Calculated properties

SnCdSe2 in P4/mmm
functional: GGA-PBEsol
density of states within about 0.2 eV of the Fermi level: 0.193 states/eV per atom
mean Fermi velocity: 7.414 10⁵ m/s

trigonal C1 Cr1 N1 Nb1 in P3m1, #156, (11-20)-plane biaxial strain: +1%
functional: GGA-PBE
density of states within about 0.2 eV of the Fermi level: 0.218 states/eV per atom
energy relative to the unstrained cell: 3.908 meV/atom
mean in-plane stress, positive in tension: 6.574 GPa

rhombohedral Hf1 N5 Nb1 Ti3 in R3m, #160, (0001)-plane biaxial strain: -0.5%
functional: r2SCAN meta-GGA
density of states within about 0.2 eV of the Fermi level: 0.389 states/eV per atom

MoW3 in P2/m, on the lattice of TaW3
functional: r2SCAN+rVV10
density of states within about 0.2 eV of the Fermi level: 0.426 states/eV per atom
mean Fermi velocity: 7.903 10⁵ m/s